DFT results

According to r2SCAN+rVV10 with HSE06 band edges, C2/c Y2GeO5(20-1) on P63/mmc AgAlO2(11-20) has a band offset VBM(film) − VBM(substrate) of -1.56 eV and a band offset CBM(film) − CBM(substrate) of 1.42 eV.
According to r²SCAN, interfacial Be occupying Al or Ga lattice sites in the Al0.25Ga0.75N/GaN(0001) heterostructure (0.95·10¹⁴ at./cm²) has an interfacial segregation energy relative to bulk GaN of 0.00 eV and an interfacial segregation energy relative to bulk Al0.25Ga0.75N of -0.14 eV.
At the r²SCAN level, interfacial C occupying the N site at the Pt(001)/GaN(0001) contact (1.42·10¹⁴ at./cm²) (remark: an idealized interface; this method failed its lab check on Si and Ge) shows an n-type SBH modulation by the interfacial dopant, relative to the undoped contact of -0.04 eV.
According to r2SCAN+rVV10 with HSE06 band edges, an orthorhombic germanium selenide (100)/trigonal tellurium(10-10) stack has a band offset VBM(film) − VBM(substrate) of -0.29 eV and a band offset CBM(film) − CBM(substrate) of 0.63 eV.
At the r²SCAN level, NbAu2 on BAs(110) shows an interface energy E_int of 1.42 J m-2.
At the r2SCAN+rVV10 level, cubic cobalt monosilicide (111) deposited on cubic ScPt(111) shows a work of interfacial separation of 3.35 J m-2, a shortest interatomic distance across the interface of 2.39 Å and a work function difference (film minus the substrate) of 0.78 eV.
According to r²SCAN, c-BN(001) with a Ta3Sb overlayer has an interface energy E_int of 3.43 J m-2.
At the r2SCAN+rVV10 with HSE06 band edges level, an orthorhombic Ba5Sb4(001)/orthorhombic GaO2H(100) stack shows a band offset VBM(film) − VBM(substrate) of 4.89 eV and a band offset CBM(film) − CBM(substrate) of 0.08 eV.
According to r2SCAN with HSE06 band edges, aluminum nitride (0001) with a Rh2Sn overlayer (remark: this method failed its lab check) has a Schottky barrier to the conduction band of 2.51 eV and a Schottky barrier to the valence band of 3.10 eV.
According to r²SCAN, Zr solute in W at 650 K has a ΔG_seg at grain boundaries of -0.835 eV, a segregation energy at the most favourable site of -0.948 eV and a lattice volume expansion per solute atom of 4.238 Å³.
According to r²SCAN, zinc sulfide (110) with a Sc3CoC4 overlayer has an interface energy E_int of -0.61 J m-2.
At the r2SCAN+rVV10 level, C2/c Cu6Sn5(001) on F-43m AlP(100) (remark: this method failed a lab check: work of separation) shows a work of interfacial separation of 1.58 J m-2.
At the r2SCAN with HSE06 band edges level, Re on Ga2AsP(110) (remark: this method failed a lab check: a barrier's change between two contacts on one III–V crystal; this method failed a lab check: a barrier's change between two nitrides or other such compounds on Si or Ge) shows a Schottky barrier to the conduction band of 0.93 eV and a Schottky barrier to the valence band of 0.88 eV.
At the r²SCAN level, crystalline MoTi deposited on amorphous alumina, with 7 O/nm² at the interface (remark: a learned potential made the glass) shows a vacuum WF of the gate electrode with the dielectric removed of 4.802 eV and a work of adhesion W_ad for rigid separation of 2.374 J m-2.
According to r2SCAN+rVV10, Fd-3m LaPt2(111) on Fm-3m Li2O(111) (remark: this method failed a lab check: work of separation) has a work of interfacial separation of 1.24 J m-2.
According to r2SCAN+rVV10 with HSE06 band edges, a cubic carbon(110)/trigonal germanium dioxide (10-11) stack has a band offset VBM(film) − VBM(substrate) of 0.89 eV and a band offset CBM(film) − CBM(substrate) of 0.76 eV.
At the r2SCAN+rVV10 level, GaSe on ZrNBr shows an interlayer adhesion energy of 12.66 meV/Å^2, a vdW gap width of 3.599 Å and a dipole-induced potential step at the interface of 0.039 eV.
At the r2SCAN+rVV10 level, Pnma GeSe(001) on P4/nmm CaHI(001) shows a work of interfacial separation of 0.14 J m-2, a shortest interatomic distance across the interface of 3.53 Å and an interfacial dipole shift of 0.12 eV.
At the r2SCAN+rVV10 with HSE06 band edges level, cubic gallium phosphide (111)B contacted by cubic gold(111) (remark: this method failed a lab check: a barrier's change between two metals on one substrate) shows a Schottky barrier to the conduction band of 1.41 eV and a Schottky barrier to the valence band of 0.80 eV. Experiment gives Au on GaP a Schottky barrier for electrons of 1.3 eV (300 K) and a Schottky barrier for holes of 0.94 eV (Fermi level above valence maximum at interface, from Schottky barrier data).
At the r²SCAN level, BeO (space group P63mc) (remark: a coarse k-mesh leaves it low) shows a relative permittivity (electronic part) of 2.9. When BeO (wurtzite, P63mc) is measured, the electronic permittivity is 2.95.
According to r²SCAN, beryllium telluride (110) with an Au2Pb overlayer has an interface energy E_int of 0.51 J m-2.
At the HSE06 with spin–orbit coupling level, the InPSb (31.25% Sb)/gallium antimonide heterojunction, coherently strained to (001)-oriented GaSb shows a band offset VBM(first layer) − VBM(second layer) of -0.420 eV and a calculated E_g(second layer) of 0.589 eV.
According to r2SCAN+rVV10 with HSE06 band edges, monolayer Mo0.25W0.75S2 stacked on monolayer PtTeS has a band offset CBM(top layer) − CBM(bottom layer) of 1.284 eV.
At the HSE06 with spin–orbit coupling level, the germanium/Si0.46875Ge0.46875Sn0.0625 heterojunction, coherently strained to (001)-oriented Ge shows a band offset CBM(second layer) − CBM(first layer) of -0.208 eV, a band offset VBM(first layer) − VBM(second layer) of 0.268 eV, a calculated E_g(first layer) of 0.716 eV and a calculated E_g(second layer) of 0.776 eV.